formula & system & method & remark & result \\
\hline
In-Ga-Zn oxide (amorphous, 3:2:1 metal atomic ratio) & O atom (of a hydroxyl; neighbours Zn at 2.14 Å (which has 5 O), In at 2.18 Å (5 O), In at 2.36 Å (6 O), In at 2.50 Å (6 O); H at 0.978 Å; 0.98 Å from the defect) at interstitial H (charge +1; as a hydroxyl; nearest metals In at 2.3 Å, In at 2.5 Å, In at 2.6 Å, Zn at 2.7 Å and In at 2.8 Å), convolved with a 1 eV broadening function, energies calibrated on the observed peak of ZnO & r²SCAN with a full core hole & not checked against measurements; a learned potential made the glass & O K-edge absorption cross section at the 1st of 3 peaks 1.35 Mb; X-ray absorption cross-section σ at the 2nd of 3 O K-edge peaks 0.91 Mb; O K-edge absorption cross section at the 3rd of 3 peaks 0.36 Mb \\
a-In-Ga-O (cation ratio In:Ga = 3:1) & O atom (neighbours In at 2.06 Å (which has 6 O), In at 2.11 Å (6 O), In at 2.20 Å (6 O), In at 2.27 Å (5 O)), quenched, defect-free, sample ID 5, 1 eV broadening applied, energy calibrant: measured ZnO peak & r²SCAN with a full core hole & not checked against measurements; a learned potential made the glass & O K-edge absorption cross section at the 1st of 2 peaks 1.11 Mb; X-ray absorption cross-section σ at the 2nd of 2 O K-edge peaks 0.83 Mb \\
low-density a-InGaZnO$_4$ model with ρ = 5.53 g·cm⁻³ & O atom (neighbours Ga at 1.83 Å (which has 4 O), In at 2.14 Å (6 O), Zn at 2.15 Å (4 O), In at 2.59 Å (5 O)), quenched, defect-free, sample ID 7, 1 eV broadening applied, energy calibrant: measured ZnO peak & LAK with a full core hole on r²SCAN geometries & not checked against measurements; a learned potential made the glass & O K-edge absorption cross section at the 1st of 3 peaks 0.98 Mb; X-ray absorption cross-section σ at the 2nd of 3 O K-edge peaks 0.93 Mb; O K-edge absorption cross section at the 3rd of 3 peaks 0.34 Mb \\
amorphous In-Ga oxide (In:Ga = 1:2) & mean spectrum of 8 random O atoms, defect-free, quenched sample 3, 1 eV broadening, energy scale calibrated to ZnO's measured peak & r²SCAN with half a core hole & not checked against measurements; a learned potential made the glass & cross-section at the top of the only O K-edge NEXAFS peak 0.96 Mb \\
a-Ga-Zn-O (cation ratio Ga:Zn = 2:1) & O atom (neighbours Ga at 1.89 Å (which has 4 O), Ga at 1.91 Å (4 O), Ga at 1.92 Å (4 O), Zn at 2.41 Å (4 O)), quenched, defect-free, sample ID 7, 1 eV broadening applied, energy calibrant: measured ZnO peak & r²SCAN with a full core hole & not checked against measurements; a learned potential made the glass & O K-edge absorption cross section at the 1st of 2 peaks 1.78 Mb; X-ray absorption cross-section σ at the 2nd of 2 O K-edge peaks 0.92 Mb \\
amorphous In-Ga oxide (In:Ga = 1:5) & O atom (neighbours Ga at 1.82 Å (which has 4 O), Ga at 1.90 Å (5 O), Ga at 1.92 Å (5 O)), defect-free, quenched sample 8, 1 eV broadening, energy scale calibrated to ZnO's measured peak & r²SCAN with a full core hole & not checked against measurements; a learned potential made the glass & O K-edge absorption cross section at the 1st of 2 peaks 0.90 Mb; X-ray absorption cross-section σ at the 2nd of 2 O K-edge peaks 1.33 Mb \\
a-Ga-Zn-O (cation ratio Ga:Zn = 5:1) & O atom (neighbours Zn at 1.89 Å (which has 3 O), Ga at 1.91 Å (5 O), Ga at 1.94 Å (6 O)), quenched, defect-free, sample ID 6, 1 eV broadening applied, energy calibrant: measured ZnO peak & r²SCAN with a full core hole & not checked against measurements; a learned potential made the glass & O K-edge absorption cross section at the 1st of 4 peaks 1.00 Mb; X-ray absorption cross-section σ at the 2nd of 4 O K-edge peaks 0.78 Mb; O K-edge absorption cross section at the 3rd of 4 peaks 0.84 Mb; absolute height of the 4th of 4 oxygen K-edge XAS peaks 0.32 Mb \\
In-Ga-Zn oxide (amorphous, 2:1:2 metal atomic ratio) & O atom (neighbours Zn at 1.86 Å (which has 4 O), Zn at 1.89 Å (4 O), In at 2.10 Å (6 O)), quenched, defect-free, sample ID 6, 1 eV broadening applied, energy calibrant: measured ZnO peak & LAK with a full core hole on r²SCAN geometries & not checked against measurements; a learned potential made the glass & O K-edge absorption cross section at the 1st of 4 peaks 0.89 Mb; X-ray absorption cross-section σ at the 2nd of 4 O K-edge peaks 0.72 Mb; O K-edge absorption cross section at the 3rd of 4 peaks 0.54 Mb; absolute height of the 4th of 4 oxygen K-edge XAS peaks 0.51 Mb \\